According to TPSS, VNb3Si2C2 [P3m1] (using the Nb3VGa2C2 cell parameters) has a calculated energy gap of 0.00 eV. According to optB88-vdW, YRhPdZn intermetallic [F-43m] has a calculated energy gap of 0.00 eV. At the HSE06 hybrid DFT level, W4MoN5 [P-6m2] shows a calculated energy gap of 0.00 eV. According to PBEsol+DMFT, VPt intermetallic [P4/mmm] has a calculated energy gap of 0.00 eV.